| Crystal | Symmetry | System | Functional | Remark | Result |
|---|---|---|---|---|---|
| pyrite-type HAlO2 | - | +2.4% uniaxial strain along [001], other dimensions held | DFT-PBE | - | orientationally averaged effective hole mass (harmonic average) 1.088 m_0 |
| Au3Ag2Sn | C2/m | - | WC | doubtful | DOS within ~0.2 eV of EF 0.242 states/eV per atom |
| Ni4AlSi (nickel aluminum silicide) | P-6m2 | - | SevenNet-l3i5 (machine-learned potential) | - | formation enthalpy -0.5 eV atom⁻¹ |
| B6N5As | P-62m | - | GFN1-xTB (tight binding) | - | bulk modulus B 129 GPa |